[DFT (r2SCAN)] CeTcMnSi2 in I-4m2: net magnetic moment μ = 0.7 μB/atom
[r2SCAN+rVV10] Rb3PaPu3S8 in R-3m: net magnetic moment μ = 1.1 μB/atom
[DFT (r2SCAN)] Fe4RuRh15 in P4/mmm: net magnetic moment μ = 0.0 μB/atom
[DFT (r2SCAN)] CrFeB in Fmmm: net magnetic moment μ = 0.0 μB/atom
[r2SCAN+U+rVV10] InTi2Br8 in C2/m: net magnetic moment μ = 0.0 μB/atom
[DFT (r2SCAN)] Hf2VB6 in P6/mmm: net magnetic moment μ = 0.0 μB/atom
[DFT (r2SCAN)] Ba2MgPtO6 in Fm-3m: net magnetic moment μ = 0.2 μB/atom
[DFT (r2SCAN)] Sr3FeN3 in P63/m: net magnetic moment μ = 0.0 μB/atom
[r2SCAN+U] ZnV2O(PO4)2 in Pnma: net magnetic moment μ = 0.3 μB/atom
[DFT (r2SCAN)] Ca2YbRuO6 in P21/c: net magnetic moment μ = 0.0 μB/atom
[DFT (r2SCAN)] La8Au2In in C2/m: net magnetic moment μ = 0.2 μB/atom
[DFT (r2SCAN)] RbCr3S5 in C2/m: net magnetic moment μ = 0.0 μB/atom
[DFT (r2SCAN)] Fe3Rh3Si2 in R3m: net magnetic moment μ = 1.3 μB/atom
[DFT (r2SCAN)] VPd2Au2 in I4/mmm: net magnetic moment μ = 0.0 μB/atom
[r2SCAN+rVV10] Tl3Mn2PaTe6 in C2/m: net magnetic moment μ = 0.0 μB/atom
[r2SCAN+rVV10] RbTl2CuCl5 in I4/mcm: net magnetic moment μ = 0.1 μB/atom
[r2SCAN+U+rVV10] MnTiCl6 in P-31m: net magnetic moment μ = 0.0 μB/atom
[r2SCAN+U] Li2Cu2(SO4)3 in C2/c: net magnetic moment μ = 0.0 μB/atom
[DFT (r2SCAN)] MgVPd6 in P4/mmm: net magnetic moment μ = 0.0 μB/atom
[DFT (r2SCAN)] HgScPuO6 in P-31c: net magnetic moment μ = 0.0 μB/atom
[DFT (r2SCAN)] CoIr5Al6 in Cmmm: net magnetic moment μ = 0.1 μB/atom
[DFT (r2SCAN)] Ti3Co2Ir in P4/mmm: net magnetic moment μ = 0.4 μB/atom
[DFT (r2SCAN)] TiV5Fe6 in Cmmm: net magnetic moment μ = 0.4 μB/atom
[DFT (r2SCAN)] VNi8 in I4/mmm: net magnetic moment μ = 0.3 μB/atom